Calculated properties

We ran r2SCAN molecular dynamics on one impact of a neutral 25 eV Xe atom on GaN(0001) at an Cl coverage of 3/4 relative to the outermost Ga atoms (perpendicular impact on a slab at 0 K, lateral offsets of 1.42 Å from Cl lying 1.8 Å above the uppermost host atom and 0.16 Å from Ga lying 0.1 Å below it, depth positive below that atom) (remark: one trajectory, not a mean) and found that its distance from the projectile to its nearest atom (at 1.3 fs) is 4.09 Å, its distance from the projectile to its nearest atom (at 11.6 fs) is 3.51 Å, its distance from the projectile to its nearest atom (at 22.3 fs) is 2.94 Å, its distance from the projectile to its nearest atom (at 33.1 fs) is 2.48 Å, its distance from the projectile to its nearest atom (at 46.7 fs) is 2.31 Å and its distance from the projectile to its nearest atom (at 62.3 fs) is 2.55 Å.